Within WC, paraelectric LiNbO3 (space group R-3c) ((11-20) plane strained biaxially by -1.5%) is found to have a calculated band gap E_g of 2.6 eV. In the lab, unstrained LiNbO3 (R3c) shows an optical gap of 3.7 eV (single crystal).
Within GLLB-SC, Rb2TeO3 (space group C2/m) is found to have a calculated band gap E_g of 6.1 eV.
Sc2AlIn3N6 (space group C2/m) was studied in HSE, where its calculated band gap E_g equals 3.0 eV.
Within r²SCAN+D3(BJ), B3P2As (space group I-4m2) (uniaxial strain ∥ [100]: +1%, transverse dimensions constant) is found to have a calculated band gap E_g of 1.2 eV.
Within HSE06@PBE, Tl6TeO6 (space group R-3) (ε_[1-100] = +1.5%, uniaxial) is found to have a calculated band gap E_g of 2.3 eV.
Within GGA-PBEsol, SnSiO4 (space group Cmmm) is found to have a calculated band gap E_g of 2.1 eV.
Within GW (G0W0@PBE), BVO4 (space group I-4) is found to have a calculated band gap E_g of 5.2 eV.
Within GGA-PBEsol, TaWC2 (space group P4/mmm) (ε_biax = +1.5% in the (001) plane, all other strains zero) is found to have a calculated band gap E_g of 0.0 eV.